With scalar-relativistic Hartree-Fock, we obtain for a two-atom system of uncharged Ar and V in free space (lowest-lying state found, measured from the free-atom dissociation limit) (remark: not checked against measurements) an interaction energy at a separation of 0.2 Å of 7994.7 eV, an interaction energy at a separation of 0.25 Å of 5105.8 eV, an interaction energy at a separation of 0.3 Å of 3355.0 eV, an interaction energy at a separation of 0.35 Å of 2296.1 eV, an interaction energy at a separation of 0.4 Å of 1622.3 eV and an interaction energy at a separation of 0.45 Å of 1177.2 eV. Calculations on layered hexagonal Al0.67Sc0.33N (layers constrained to be planar) co-doped with 8.33% Mg on the cation sublattice and 8.33% O on the anion sublattice (fully relaxed Al28Sc16Mg4N44O4 supercell, one special quasi-random structure) with LDA (remark: not checked against measurements) yield a relative energy with respect to the wurtzite phase of 26.0 meV per formula unit.